DFT results

Compound & Space group & System & Method & Remark & Result \\
\hline
Zn$_{2}$Si$_{2}$AsP$_{3}$ & C2 & P-on-As antisite, in the growth that favours it most & r2SCAN with HSE06 band edges & - & defect formation energy at mid-gap -0.03 eV \\
Y$_{2}$TeSe$_{2}$ & Immm & Se monovacancy & r2SCAN+rVV10 with HSE06 band edges & further charges may be stable & number of unpaired electrons in the +2 charge state 0.00; number of unpaired electrons in the +1 charge state 1; number of unpaired electrons in the 0 charge state 0.00 \\
Cd2SeS & P-4m2 & Fe on Cd's site & HSE06 & - & E(+/0) - E$_{VBM}$ 0.49 eV; E$_{CBM}$ - E(+/0) 1.27 eV \\
C$_{16}$H$_{20}$CoMo$_{6}$N$_{6}$O$_{22}$ & P$\bar{1}$ & - & HSE06 & - & theoretical monolayer band gap 2.75 eV \\
HgCdO$_{2}$ & R$\bar{3}$m & native O interstitial & r2SCAN with HSE06 band edges & further charges may be stable & E(0/-) - E$_{VBM}$ 1.66 eV; E$_{CBM}$ - E(0/-) 0.25 eV; E(-/2-) - E$_{VBM}$ 1.89 eV; E$_{CBM}$ - E(-/2-) 0.02 eV \\
Cu2GaAlSe4 & I-42m & Mg on Al's site, in the growth that favours it most & r2SCAN with HSE06 band edges & further charges may be stable & defect formation energy at mid-gap 0.07 eV \\
NaLuS2 & R-3m & N on S's site & r2SCAN with HSE06 band edges & - & zero-phonon line (ZPL) for electron capture at q = 0 2.51 eV; d$_{FC}$ (electron capture, initial charge state 0) 0.67 eV; average vibrational quantum for electron capture by a centre of charge 0 26 meV; S (Huang–Rhys, lower bound) for e⁻ capture at q = 0 25.5; classical NMP barrier (e⁻ capture, initial charge state 0) 1.25 eV; luminescence band maximum for radiative capture of an electron by the defect with charge 0 1.84 eV \\
bixbyite In2O3 & Ia-3 & Al on In's site next to Ga on In's site & r2SCAN & - & E$_{b}$ (positive = bound) for ($\mathrm{Al_{In}}$–$\mathrm{Ga_{In}}$) (q = +1) from $\mathrm{Al_{In}}$ (q = +1) + $\mathrm{Ga_{In}}$ (q = 0) 0.07 eV; E$_{b}$ (positive = bound) for ($\mathrm{Al_{In}}$–$\mathrm{Ga_{In}}$) (q = 0) from $\mathrm{Al_{In}}$ (q = 0) + $\mathrm{Ga_{In}}$ (q = 0) -0.16 eV \\
luzonite-type In$_{3}$GaAs$_{4}$ & P$\bar{4}$3m & neutral Ga monovacancy, Ga-rich & r2SCAN+rVV10 & - & unrelaxed defect formation energy 3.98 eV \\
Sb$_{2}$(SO$_{4}$)$_{3}$ & P2$_{1}$/c & Mg on the Sb site, site 4e at 0.35 0.06 0.78, in the growth that favours it most & r2SCAN with HSE06 band edges & further charges may be stable & defect formation energy at mid-gap -0.04 eV \\
CoNi$_{2}$ (013) & Immm & CoNi$_{2}$-terminated, with CoNi$_{2}$ beneath & r2SCAN & - & sphere-integrated magnetisation of the outermost nickel atoms 0.81 Bohr magnetons; sphere-integrated magnetisation of the outermost cobalt atoms 2.04 Bohr magnetons \\
L12 Fe$_{3}$Ga & - & dilute Mn solute & r2SCAN & it replaces Fe & dissolution energy at saturation 0.19 eV; volume change 1.7 Å³ per solute atom; magnetic moment of the solute atom 3.0 Bohr magnetons \\